Calculated properties

Tl4IrS4 [C2/m] | HSE | minimum optical phonon frequency ω_min at the Γ point (imaginary modes negative) 16.92 cm^-1
Hg2Pb2S3Se [R3m, No. 160] | MACE-MPA-0+D3(BJ) (machine-learned potential) | minimum optical phonon frequency ω_min at the Γ point (imaginary modes negative) -30.67 cm^-1
V2HfC2 [Immm, No. 71] | HSE | minimum optical phonon frequency ω_min at the Γ point (imaginary modes negative) 160.2 cm^-1
AlCo2AgTe4 [I-42m, No. 121] | GGA-PBEsol (remark: not the ground state; doubtful) | minimum optical phonon frequency ω_min at the Γ point (imaginary modes negative) 35.49 cm^-1